According to r2SCAN, Fe2Pd6Ga (space group #69) has a Fe 3d orbital occupancy per atom of 6.4, a Fe 3d-band center vs. E_F (occupied states) of -3.95 eV, a Pd 4d orbital occupancy per atom of 9.3, a Pd 4d-band center vs. E_F (occupied states) of -3.10 eV, a Ga 4s orbital occupancy per atom of 1.2 and a Ga 4s-band center vs. E_F (occupied states) of -7.42 eV. According to r2SCAN, RbTl2MgF5 (space group Immm) has a conduction-band effective mass of 0.68 m₀. According to r²SCAN with spin–orbit coupling, RbTaOBr4 (space group C2) has a spin splitting of the valence band of 37 meV, a valence-band spin-splitting coefficient α of 0.46 eV Å and a conduction-band spin splitting Δ_c of 32 meV. According to r²SCAN+rVV10, Ag2HfTe3 (space group #12) has a shear modulus G of 19.0 GPa, a Young's modulus of 49.6 GPa, a Poisson's ratio of 0.30, a density ρ of 7.82 g cm⁻³, a bulk modulus B of 40.6 GPa and a universal anisotropy of 0.80.